First-principles data

## tetragonal Ag1 Au2 Zn1 (P4/mmm, No. 123), Au_Zn[0] center, 32-atom cell, from the pure elements
r²SCAN+SOC results
remark: doubtful: it includes the strain energy of another functional's geometry
formation energy: 0.6 eV

## orthorhombic rubidium metaarsenite (Pbcm, No. 57), Li_i[0] center, 32-atom cell, from the pure elements
HSE results
remark: doubtful: it includes the strain energy of another functional's geometry
formation energy: 1.3 eV

## ZrPtSe2Te2 (P-3m1), neutral Se-on-Te antisite, 24-atom cell, from the pure elements
r²SCAN-L results
remark: doubtful: it includes the strain energy of another functional's geometry
formation energy: -0.1 eV

## Ge1 Rh1 Te3, Rh_Te[0] center in a sheet, 30-atom cell, from the pure elements
PET-OMat-S (machine-learned potential) results
formation energy: 2.3 eV

## tetragonal Al2 Cu4 Sc1 Ti1 (P4/mmm, No. 123), Cu_Al[0] center (8-fold site), 32-atom cell, from the pure elements
GGA-PBEsol results
formation energy: 0.9 eV

## tetragonal Ca2 Cu1 P3 Pt7 (I-4m2, No. 119), V_P[0] center (5-fold site), 26-atom cell, from the pure elements
r²SCAN+SOC results
remark: doubtful: it includes the strain energy of another functional's geometry
formation energy: 3.4 eV

## orthorhombic C1 N2 Nb3 (Immm, No. 71), V_Nb[0] center (site 1 of 2), 30-atom cell, from the pure elements
WC results
remark: doubtful: it includes the strain energy of another functional's geometry
formation energy: 1.9 eV

## tetragonal ordered Ba0.8Ca0.2F2 (I4/m, No. 87), V_Ba[0] center, 30-atom cell, from the pure elements
GGA-PBEsol results
formation energy: 13.2 eV